(100) O4Ti3 surface (I4/mmm) / r2SCAN / E_vac − E_F: 2.43 eV
(103) Cr2W surface (I4/mmm), spin-paired calculation / r2SCAN / E_vac − E_F: 4.86 eV
(001) BiIn2Se surface (I4_1/amd) / r2SCAN+rVV10 / E_vac − E_F: 4.32 eV
PtIn2 (Fm-3m), (110) surface / r2SCAN+rVV10 / E_vac − E_F: 4.50 eV
(20-21) LaSm3 surface (P6_3/mmc) / r2SCAN / E_vac − E_F: 2.94 eV
(010) AuSc2 surface (Pnma) / PBEsol / E_vac − E_F: 3.66 eV
(10-2) Pd5Se4 surface (P2_1/c) / RPBE / E_vac − E_F: 5.13 eV
(131) Ge3Sc surface (Cmcm) / r2SCAN+rVV10 / E_vac − E_F: 4.25 eV
(112) Al5CuW2 surface (P4/mmm) / r2SCAN / E_vac − E_F: 4.55 eV
(201) HfSc2Se4 surface (Cmmm) / PBEsol / E_vac − E_F: 3.79 eV
(111) AlNb6Os surface (Pm-3) / r2SCAN / E_vac − E_F: 3.76 eV
Sc2Zr3N4 (C2/m), (40-1) surface / r2SCAN / E_vac − E_F: 2.65 eV